Calculated properties

[GGA-PBEsol] TiAgAl2 (I-4m2): formation energy = -0.19 eV/atom
[GGA-PBEsol] PdAuSnSb (P3m1): formation energy = -0.33 eV/atom
[MACE-MPA-0 (machine-learned potential)] WNbMo2 (P2/m): formation energy = -0.07 eV/atom
[GGA-PBEsol] TiMo (Pm-3m): formation energy = -0.05 eV/atom
[PET-OMAD-S (machine-learned potential)] CdHgSeTe (P3m1): formation energy = -0.29 eV/atom
[PBEsol+D3(BJ)] zinc-blende AlAs (F-43m): formation energy = -0.36 eV/atom [experiment: formation enthalpy -27.8 kcal/mol (298 K)]
[GGA-PBEsol] rocksalt yttrium monoselenide (Fm-3m): formation energy = -1.85 eV/atom
[PET-MAD-S 1.6 (machine-learned potential)] PdCuSnSb (P3m1): formation energy = -0.23 eV/atom